Simulation summary

MnAu2Zn [Fm-3m] / PBE / density ρ 13.11 g/cm^3 / energy relative to competing phases 18 meV/atom / cohesive energy 2.91 eV/atom / DOS at E_F 0.43 per eV per atom
CaSbS2Br [C2/m] / rev-vdW-DF2 / density ρ 3.82 g/cm^3 / energy relative to competing phases 9 meV/atom
MgTi4Pd3 [P4/mmm] / r2SCAN / density ρ 7.00 g/cm^3 / energy relative to competing phases 2 meV/atom / cohesive energy 4.62 eV/atom / DOS at E_F 0.65 per eV per atom
TiMn2Fe4Al4Si2 [Immm] / r2SCAN / density ρ 5.34 g/cm^3 / cohesive energy 4.45 eV/atom / DOS at E_F 0.425 per eV per atom
SrRe2P2 [I4/mmm] / PBE / density ρ 9.01 g/cm^3 / cohesive energy 5.34 eV/atom / DOS at E_F 0.74 per eV per atom
CsCuFeF6 [C2/c] / r²SCAN+U / density ρ 4.32 g/cm^3 / energy relative to competing phases -11 meV/atom
Nb5Sb4 [I4/m] / PBE / density ρ 8.15 g/cm^3 / energy relative to competing phases -27 meV/atom / cohesive energy 5.39 eV/atom / DOS at E_F 0.49 per eV per atom; vs measured: density = 8.17 g/cm³
UAl3C3 [P6_3/mmc] / r2SCAN / density ρ 6.73 g/cm^3 / energy relative to competing phases -50 meV/atom / cohesive energy 5.91 eV/atom / DOS at E_F 0.18 per eV per atom
Ta3Cr3SiP2 [P-62m] / r2SCAN / density ρ 10.91 g/cm^3 / energy relative to competing phases 21 meV/atom / cohesive energy 5.67 eV/atom / DOS at E_F 0.21 per eV per atom
SbAsF8 [P1] / r²SCAN+D4 / density ρ 3.96 g/cm^3 / energy relative to competing phases 11 meV/atom
Al2AsTe [P63/mmc] / r2SCAN / density ρ 3.83 g/cm^3 / energy relative to competing phases 40 meV/atom / cohesive energy 3.59 eV/atom
NaSnSb [P6_3mc] / r2SCAN / density ρ 4.57 g/cm^3 / energy relative to competing phases -16 meV/atom / cohesive energy 2.61 eV/atom
LiLuAu2Cl6 [P-1] / r2SCAN / density ρ 4.98 g/cm^3 / energy relative to competing phases 58 meV/atom / cohesive energy 3.56 eV/atom
Nb2I5Br3 [P1] / r²SCAN+rVV10 / density ρ 5.17 g/cm^3 / energy relative to competing phases 21 meV/atom / cohesive energy 3.27 eV/atom
La4Mg2PdSi3 [Immm] / r2SCAN / density ρ 5.17 g/cm^3 / energy relative to competing phases 37 meV/atom / cohesive energy 4.42 eV/atom / DOS at E_F 0.67 per eV per atom
Cs5Fe2O6 [C2/m] / r²SCAN+rVV10 / density ρ 4.72 g/cm^3 / energy relative to competing phases 67 meV/atom / cohesive energy 3.98 eV/atom / DOS at E_F 0.78 per eV per atom